According to r2SCAN+rVV10, triclinic C₁₄H₁₄O₃P₂S (P1̄) has an electron DOS mass mde of 3.7 mₑ, a conduction-band effective DOS at 300 K of 1.8e+20 per cm³, an energy separation between the two lowest conduction bands of 0.11 eV, an effective hole mass of 13 mₑ, a density of states effective mass of holes of 11 mₑ and an effective DOS Nv (T = 300 K) of 9.1e+20 per cm³.

At the r2SCAN+rVV10 level, orthorhombic CsHfCl₅ (Immm) shows an electron DOS mass mde of 2.9 mₑ, a conduction-band effective DOS at 300 K of 1.2e+20 per cm³, an energy separation between the two lowest conduction bands of 0.01 eV, an effective hole mass of 3.6 mₑ, a density of states effective mass of holes of 6.1 mₑ and an effective DOS Nv (T = 300 K) of 3.7e+20 per cm³.

According to r2SCAN+U+rVV10, triclinic FeAuBrCl₃ (P1) has an electron DOS mass mde of 15 mₑ, a conduction-band effective DOS at 300 K of 1.5e+21 per cm³, an energy distance to the next-lowest conduction band with the same spin orientation of 0.19 eV, an effective hole mass of 2.8 mₑ, a density of states effective mass of holes of 2.6 mₑ and an effective DOS Nv (T = 300 K) of 1e+20 per cm³.

According to r2SCAN+U, K2Ni2TeO6 (C2/m) has an electron DOS mass mde of 0.51 mₑ, a conduction-band effective DOS at 300 K of 9.1e+18 per cm³, an energy distance to the next-lowest conduction band with the same spin orientation of 0.98 eV, an effective hole mass of 13 mₑ, a density of states effective mass of holes of 14 mₑ and an effective DOS Nv (T = 300 K) of 1.3e+21 per cm³.

At the r2SCAN+rVV10 level, monoclinic Cs₂KGaI₄ (P2/m) shows an electron DOS mass mde of 0.89 mₑ, a conduction-band effective DOS at 300 K of 2.1e+19 per cm³, an energy separation between the two lowest conduction bands of 0.65 eV, an effective hole mass of 2.5 mₑ, a density of states effective mass of holes of 3.3 mₑ and an effective DOS Nv (T = 300 K) of 1.5e+20 per cm³.

At the r2SCAN level, hexagonal Sr₇H₁₂Cl₂ (P6̄) shows an electron DOS mass mde of 7.3 mₑ, a conduction-band effective DOS at 300 K of 5e+20 per cm³, an energy separation between the two lowest conduction bands of 0.04 eV, an effective hole mass of 4.5 mₑ, a density of states effective mass of holes of 7.8 mₑ and an effective DOS Nv (T = 300 K) of 5.5e+20 per cm³.

According to r2SCAN, hexagonal Tl₂TiGe₃O₉ (P6₃/m) has an electron DOS mass mde of 2.5 mₑ, a conduction-band effective DOS at 300 K of 9.7e+19 per cm³, an energy separation between the two lowest conduction bands of 0.08 eV, an effective hole mass of 1.2 mₑ, a density of states effective mass of holes of 2.8 mₑ and an effective DOS Nv (T = 300 K) of 1.2e+20 per cm³.

At the r2SCAN+rVV10 level, Na3Y2NpSe6 (C2/m) shows an electron DOS mass mde of 1.3 mₑ, a conduction-band effective DOS at 300 K of 3.8e+19 per cm³, an energy distance to the next-lowest conduction band with the same spin orientation of 0.27 eV, an effective hole mass of 3.6 mₑ, a density of states effective mass of holes of 4.8 mₑ and an effective DOS Nv (T = 300 K) of 2.7e+20 per cm³.

According to r2SCAN+rVV10, Tl5TaS4Cl2 (Amm2) has an electron DOS mass mde of 1.2 mₑ, a conduction-band effective DOS at 300 K of 3.5e+19 per cm³, an energy separation between the two lowest conduction bands of 0.24 eV, an effective hole mass of 0.59 mₑ, a density of states effective mass of holes of 0.56 mₑ and an effective DOS Nv (T = 300 K) of 1.1e+19 per cm³.

According to r2SCAN, monoclinic CaLaGa₃O₇ (P2₁) has an electron DOS mass mde of 0.41 mₑ, a conduction-band effective DOS at 300 K of 6.7e+18 per cm³, an energy separation between the two lowest conduction bands of 1.30 eV, an effective hole mass of 3.9 mₑ, a density of states effective mass of holes of 4.3 mₑ and an effective DOS Nv (T = 300 K) of 2.2e+20 per cm³.

According to r2SCAN, trigonal CsAgPbF₆ (P312) has an electron DOS mass mde of 1.1 mₑ, a conduction-band effective DOS at 300 K of 2.8e+19 per cm³, an energy separation between the two lowest conduction bands of 3.49 eV, a density of states effective mass of holes of 45 mₑ, an effective DOS Nv (T = 300 K) of 7.5e+21 per cm³ and an energy spacing of the two uppermost valence bands of 0.00 eV.

At the r2SCAN+rVV10 level, orthorhombic TlThBr₅ (Immm) shows an electron DOS mass mde of 2.4 mₑ, a conduction-band effective DOS at 300 K of 9.2e+19 per cm³, an energy separation between the two lowest conduction bands of 0.27 eV, an effective hole mass of 0.82 mₑ, a density of states effective mass of holes of 1.9 mₑ and an effective DOS Nv (T = 300 K) of 6.6e+19 per cm³.